Calculated properties

At the r²SCAN+rVV10 and r²SCAN level, wurtz-kesterite Ag2CdSnS4 (remark: signs depend on the cell's orientation) shows a piezoelectric stress coefficient (e31) of 0.02 C/m², a piezoelectric stress coefficient (e32) of -0.03 C/m², a piezoelectric stress coefficient (e33) of 0.00 C/m² and a piezoelectric stress coefficient (e35) of -0.21 C/m².
According to r²SCAN+rVV10 and r²SCAN, Se2S (P21) (remark: signs depend on the cell's orientation) has a piezoelectric stress coefficient (e14) of 0.07 C/m², a piezoelectric stress coefficient (e16) of 0.04 C/m², a piezoelectric stress coefficient (e21) of 0.03 C/m², a piezoelectric stress coefficient (e22) of 0.13 C/m², a piezoelectric stress coefficient (e23) of 0.06 C/m² and a piezoelectric stress coefficient (e25) of 0.09 C/m².
According to r²SCAN, BiMg2SbO6 (R3) (remark: signs depend on the cell's orientation) has a piezoelectric stress coefficient (e11) of -0.18 C/m², a piezoelectric stress coefficient (e14) of 0.15 C/m², a piezoelectric stress coefficient (e15) of -0.32 C/m², a piezoelectric stress coefficient (e22) of -0.20 C/m², a piezoelectric stress coefficient (e31) of 0.54 C/m² and a piezoelectric stress coefficient (e33) of 0.01 C/m².
According to r²SCAN, CaGe4O9 (C2) (remark: signs depend on the cell's orientation) has a piezoelectric stress coefficient (e14) of -0.04 C/m², a piezoelectric stress coefficient (e16) of -0.79 C/m², a piezoelectric stress coefficient (e21) of -0.45 C/m², a piezoelectric stress coefficient (e22) of -1.22 C/m², a piezoelectric stress coefficient (e23) of -0.13 C/m² and a piezoelectric stress coefficient (e25) of -0.10 C/m².
According to r²SCAN, sulvanite Cu3NbSe4 (P-43m) (remark: signs depend on the cell's orientation) has a piezoelectric stress coefficient (e14) of -0.11 C/m².
According to r²SCAN+U and HSE06, Ca2CrO3(PO4) (Cm) (remark: signs depend on the cell's orientation) has a piezoelectric stress coefficient (e11) of 0.51 C/m², a piezoelectric stress coefficient (e12) of -0.05 C/m², a piezoelectric stress coefficient (e13) of 0.01 C/m², a piezoelectric stress coefficient (e15) of -0.26 C/m², a piezoelectric stress coefficient (e24) of 0.47 C/m² and a piezoelectric stress coefficient (e26) of -0.35 C/m².
At the r²SCAN level, CaMg2AsP (P3m1) (remark: signs depend on the cell's orientation) shows a piezoelectric stress coefficient (e15) of -0.04 C/m², a piezoelectric stress coefficient (e22) of 0.04 C/m², a piezoelectric stress coefficient (e31) of -0.01 C/m² and a piezoelectric stress coefficient (e33) of -0.03 C/m².
At the r²SCAN and HSE06 level, Gd3Lu5O12 (P1) (remark: signs depend on the cell's orientation) shows a piezoelectric stress coefficient (e21) of 0.00 C/m², a piezoelectric stress coefficient (e22) of -0.01 C/m², a piezoelectric stress coefficient (e23) of 0.06 C/m², a piezoelectric stress coefficient (e24) of 0.01 C/m², a piezoelectric stress coefficient (e25) of 0.01 C/m² and a piezoelectric stress coefficient (e26) of 0.03 C/m².
According to r²SCAN, KPrP4O12 (P21) (remark: signs depend on the cell's orientation) has a piezoelectric stress coefficient (e34) of -0.08 C/m² and a piezoelectric stress coefficient (e36) of -0.04 C/m².
At the r²SCAN+U+rVV10 and HSE06 level, Fe3(SO4)2(OH)5·2H2O (P1) (remark: signs depend on the cell's orientation) shows a piezoelectric stress coefficient (e11) of -0.11 C/m², a piezoelectric stress coefficient (e12) of 0.12 C/m², a piezoelectric stress coefficient (e13) of 0.22 C/m², a piezoelectric stress coefficient (e14) of -0.04 C/m², a piezoelectric stress coefficient (e15) of 0.26 C/m² and a piezoelectric stress coefficient (e16) of 0.04 C/m².
At the r²SCAN level, ordered Mg0.5Cd0.5S (P3m1) (remark: signs depend on the cell's orientation) shows a piezoelectric stress coefficient (e15) of 0.19 C/m², a piezoelectric stress coefficient (e22) of -0.05 C/m², a piezoelectric stress coefficient (e31) of 0.24 C/m² and a piezoelectric stress coefficient (e33) of -0.49 C/m².
According to r²SCAN, Sm3GaO6 (Cmc21) (remark: signs depend on the cell's orientation) has a piezoelectric stress coefficient (e15) of 0.31 C/m², a piezoelectric stress coefficient (e24) of 0.14 C/m², a piezoelectric stress coefficient (e31) of -0.05 C/m², a piezoelectric stress coefficient (e32) of -0.21 C/m² and a piezoelectric stress coefficient (e33) of 0.13 C/m².
According to r²SCAN, LaWBO6 (P21) (remark: signs depend on the cell's orientation) has a piezoelectric stress coefficient (e14) of -0.10 C/m², a piezoelectric stress coefficient (e16) of -0.21 C/m², a piezoelectric stress coefficient (e21) of -0.06 C/m², a piezoelectric stress coefficient (e22) of -1.58 C/m², a piezoelectric stress coefficient (e23) of 0.18 C/m² and a piezoelectric stress coefficient (e25) of 0.08 C/m².
According to r²SCAN and HSE06, AlCr5Se8 (F-43m) (remark: signs depend on the cell's orientation) has a piezoelectric stress coefficient (e14) of -0.07 C/m².
According to r²SCAN, YZrO3 (C2) (remark: signs depend on the cell's orientation) has a piezoelectric stress coefficient (e34) of 0.66 C/m² and a piezoelectric stress coefficient (e36) of 0.11 C/m².
At the r²SCAN level, CaGeS2 (Pmc21) (remark: signs depend on the cell's orientation) shows a piezoelectric stress coefficient (e15) of -0.58 C/m², a piezoelectric stress coefficient (e24) of -0.44 C/m², a piezoelectric stress coefficient (e31) of -0.14 C/m², a piezoelectric stress coefficient (e32) of -1.09 C/m² and a piezoelectric stress coefficient (e33) of -1.45 C/m².